Simulation summary

Calculations on CsAgF3 (space group I4/mcm, no. 140) (+1.6% isotropic strain within the (001) plane) with vdW-DF-cx yield a density of states within about 0.2 eV of the Fermi level of 0.249 states/eV per atom, an energy relative to the unstrained cell of 1.586 meV/atom and a mean in-plane stress, positive in tension of 1.052 GPa.

With r²SCAN+rVV10, we obtain for NbPtSe2Te2 (space group P2/m, no. 10) (same cell size and shape as VPtSe2Te2) a density of states within about 0.2 eV of the Fermi level of 0.573 states/eV per atom.

Calculations on ReMnPt4Ga2 (space group R-3m, no. 166) (1.5 GPa) with DFT (r2SCAN) yield a density of states within about 0.2 eV of the Fermi level of 0.457 states/eV per atom and a spin polarisation near the Fermi level of 4.40 %.

Calculations on LiLaAg2 (space group P4/mmm, no. 123) ([110] axis strained uniaxially by +0.8%) with LDA (VWN) yield a density of states within about 0.2 eV of the Fermi level of 0.648 states/eV per atom and a mean Fermi velocity of 5.175 10⁵ m/s.

Calculations on NbCoCu (space group Imma, no. 74) ([001] axis strained uniaxially by -1.2%) with DFT-PBEsol yield a density of states within about 0.2 eV of the Fermi level of 1.284 states/eV per atom, a spin polarisation near the Fermi level of 4.97 %, a largest spin moment on one atom of 0.216 μB, an energy relative to the unstrained cell of 1.055 meV/atom and a uniaxial stress, positive in tension of -2.213 GPa.

Calculations on Pt2PdNiSi4 (space group Pm) (-0.5% biaxial strain in the (010) plane) with AM05 yield a density of states within about 0.2 eV of the Fermi level of 0.257 states/eV per atom.

Calculations on gray antimony (Sb) ([1-100] axis strained uniaxially by -0.75%) with DFT-PBE (remark: doubtful) yield a density of states within about 0.2 eV of the Fermi level of 0.069 states/eV per atom.

With DFT-PBE, we obtain for Si3C (space group R3m, no. 160) ([0001] axis strained uniaxially by -2%) a density of states within about 0.2 eV of the Fermi level of 0.170 states/eV per atom, a mean Fermi velocity of 5.882 10⁵ m/s and a uniaxial stress, positive in tension of -5.277 GPa.